Computed values

Crystal & Space group & System & Method & Wavenumber of the lowest-lying optical phonon at the Brillouin zone centre (negative if imaginary) [cm-1] \\
\hline
Ni3O4 & Fd-3m & +2% biaxial strain in the (001) plane & PET-OMat-S (machine-learned potential) & -59.77 \\
WPI & - & 2D form, cell parameters taken from WPBr & DFT (PBEsol) & 121.6 \\
cubic ZrCoAs & F$\bar{4}$3m & - & WC & 222.8 \\
ferroelectric LiNbO$_3$ & R3c & (0001) in-plane biaxial strain of -1.5% & PET-MAD-S 1.6 (machine-learned potential) & 165.1 \\